BrI5MgSn, atomically thin sheet by HSE (remark: doubtful: it includes the strain energy of another functional's geometry) => mixing enthalpy ΔH_mix with respect to MgSnBr6 and MgSnI6 in the same 2D structure 2.446 meV/atom
Br5IMgSn, atomically thin sheet by HSE (remark: doubtful: it includes the strain energy of another functional's geometry) => mixing enthalpy ΔH_mix with respect to MgSnBr6 and MgSnI6 in the same 2D structure 2.567 meV/atom